- Ga6NAs4Sb in Cm, neutral Vac_As (site 4 of 4), 36-atom cell, from the pure elements: GGA-PBEsol defect formation enthalpy ΔHf 2.22 eV
- ScAgGa in P-6m2: GGA-PBEsol single-crystal elastic constant C33 118.9 GPa, single-crystal elastic constant C44 45.57 GPa, Voigt-Reuss-Hill Poisson ratio ν_VRH 0.273